First-principles data

r2SCAN predicts that Rh4LiSn7 [C2/m] (close pair) has a shortest Li–Li distance of 3.021 Å.